We ran DFT-LDA on Mg₃RhAl₃Si₂ (P6̄2m) (remark: doubtful: it includes the strain energy of another functional's geometry) and found that its energy of formation is -0.4 eV/atom.
When ordered Zr₂.₅Ti₀.₅Pt₂Ni (Pm) is calculated with MACE-MPA-0 (machine-learned potential), the energy of formation is -0.8 eV/atom.
When Mn₂Fe₃Pt₂Ni₃ (P4mm) is calculated with HSE (remark: not the ground state; doubtful: it includes the strain energy of another functional's geometry), the energy of formation is -0.4 eV/atom.
When WHfTeS₃ (Cm) is calculated with rVV10, the energy of formation is -0.8 eV/atom.
When Fr₂MgS₂ (Ibam) is calculated with r²SCAN, the energy of formation is -1.5 eV/atom.
We ran r²SCAN on Ag3Cu (P4/mmm) and found that its energy of formation is 0.1 eV/atom.
When PdNi₃ (R3̄m) is calculated with GGA-PBEsol, the energy of formation is 0.1 eV/atom.
We ran vdW-DF3-opt2 on Al₄P₃N (Pm3̄m) and found that its energy of formation is -0.3 eV/atom.
We ran GGA-PBEsol on SrBeAsH (P3m1) and found that its energy of formation is -0.8 eV/atom.
We ran GGA-PBEsol on BaAuIn₃ (I4mm) and found that its energy of formation is -0.5 eV/atom.
When Cu₃Pd₅Sn₃ (Cm) is calculated with DFT-LDA (remark: doubtful: it includes the strain energy of another functional's geometry), the energy of formation is -0.3 eV/atom.
We ran PET-MAD-S 1.6+D3(BJ) (machine-learned potential) on Mo3S3SeTe2 (Cm) and found that its energy of formation is -0.7 eV/atom.
When MgYNiCu (F4̄3m) is calculated with WC (remark: doubtful: it includes the strain energy of another functional's geometry), the energy of formation is -0.2 eV/atom.
We ran r²SCAN on La₄IrRh₃Au₂ (Cm) and found that its energy of formation is -0.8 eV/atom.
When Ta₄W₂Mo₃ (P3̄m1) is calculated with r²SCAN, the energy of formation is -0.2 eV/atom.
When Sc₄Au₂AgGa (R3̄m) is calculated with GGA-PBEsol, the energy of formation is -0.7 eV/atom.